DFT results

NaLiMnI₃Br (P1) by vdW-DF-C09 => total magnetic moment per atom 0.7 μ_B/atom
DyTaO₄ (P2/c) by PBEsol (remark: not the ground state) => total magnetic moment per atom 0.8 μ_B/atom
RuRh₃Co₂ (112̄0) surface (P3m1), 4.0 Å film by HSE06 => total magnetic moment per atom 1.5 μ_B/atom
Fe₄Pd₂Pt₃ (Fmm2) by r2SCAN+rVV10 (remark: doubtful: the cells may differ in a second way, such as a distortion that only some of them made, so their differences needn't come from the stated change) => total magnetic moment per atom 1.6 μ_B/atom
VO₂ (100) surface (P1̄), 4.6 Å film by PBEsol => total magnetic moment per atom 0.3 μ_B/atom
Mg₄Co (001) surface (C2/c), 15.6 Å film by PBEsol => total magnetic moment per atom 0.1 μ_B/atom
Y₃MnAl₃Si₂ (P6̄2m) by PBEsol+SOC (remark: not the ground state) => total magnetic moment per atom 0.2 μ_B/atom
rock-salt CrN (001) surface (Fm3̄m), 6.1 Å film by r2SCAN+rVV10 (remark: not the ground state) => total magnetic moment per atom 1.5 μ_B/atom
ZnVO₃ (001) surface (Pnma), 5.0 Å film by AM05 => total magnetic moment per atom 0.2 μ_B/atom
MnS6F2 (C2/m) by r2SCAN+D3(BJ) (remark: not the ground state) => total magnetic moment per atom 0.6 μ_B/atom
CrAlF₆ (112̄0) surface (R3̄), 7.4 Å film by LDA => total magnetic moment per atom 0.4 μ_B/atom
Fe₂Pd₈Ag, film with its surfaces parallel to the (100) planes, about 13 Å thick (on the ordered crystal's own axes), with Mn for the outermost Fe by r2SCAN => total magnetic moment per atom 0.9 μ_B/atom
Ni₈P (100) surface (I4/mmm), 10.9 Å film by r2SCAN => total magnetic moment per atom 0.5 μ_B/atom
Fe₄PdNi₅ (Pmmm) by LDA => total magnetic moment per atom 1.4 μ_B/atom
Cu₅Al, film with its surfaces parallel to the (101̄0) planes, about 8 Å thick ({11-20} on the underlying hexagonal axes), with Co for the outermost Cu by HSE06 => total magnetic moment per atom 0.6 μ_B/atom
Sn₂NiF₆ (P3̄) by HISS => total magnetic moment per atom 0.2 μ_B/atom